DFT results

[DFT (r2SCAN)] CaW2O6 in P4/mmm: volume = 12.8 Å³ per atom
[DFT (r2SCAN)] Pb2In2IBr5 in P1: volume = 39.6 Å³ per atom
[DFT (r2SCAN)] NbSiSb in P4/nmm: volume = 18.3 Å³ per atom
[hybrid DFT (HSE06)] Ca2ScAsO6 in R-3: volume = 11.2 Å³ per atom
[r2SCAN+rVV10] SeBr2 in Fdd2: volume = 31.2 Å³ per atom
[DFT (r2SCAN)] ThW2O8 in I-4: volume = 14.6 Å³ per atom
[r2SCAN+rVV10] CsNbN2 in Fd-3m: volume = 21.8 Å³ per atom
[DFT (PBEsol)] NaPb4S5 in I4/m: volume = 24.5 Å³ per atom
[DFT (r2SCAN)] RbZr2F9 in Pnma: volume = 12.4 Å³ per atom
[DFT (r2SCAN)] beta-CoAl: volume = 11.4 Å³ per atom
[DFT (PBEsol)] ScIrZn2 in Fm-3m: volume = 14.7 Å³ per atom
[DFT (PBE)] SrYHg2 in Fm-3m: volume = 28.6 Å³ per atom